rev-vdW-DF2//r2SCAN+rVV10 predicts that the reaction [C6H17N2Si]* + HfI4 → I* + [C6H17N2Si]HfI3* at a full inhibitor layer of bis(dimethylamino)dimethylsilane (bound by SiMe2(NMe2)2 → SiC6H17N2* + ½ H2; 1.9 per nm²) on pristine Ru(0001) (in-plane cell area 1.57 nm²) (remark: not checked against measurements) has an energy change of reaction from isolated reactants to adsorbed products of -1.10 eV.
optB88-vdW//rev-vdW-DF2 gives BH2N(CH3)2(ads) → BHN(CH3)2(ads) + H(ads) on the Mo(110) surface (remark: not checked against measurements) a reaction energy with each species adsorbed separately of 0.05 eV.
r2SCAN+rVV10 predicts that the reaction O-[C8H11O2Si]* + MoCl5 → O-MoCl4* + [C8H11O2Si]Cl at a full inhibitor layer of trimethoxy(phenyl)silane (bound by SiPh(OMe)3 + H* → SiC8H11O2* + CH4O; 2.1 per nm²) on a-SiO2 (4.1 OH/nm²) (in-plane cell area 1.45 nm²) (remark: not checked against measurements; one patch of a glass that a learned potential made; the slab has a lower form) has an energy change of reaction from isolated reactants to adsorbed products of -0.48 eV and a reaction energy between isolated reactants and isolated products of 0.41 eV.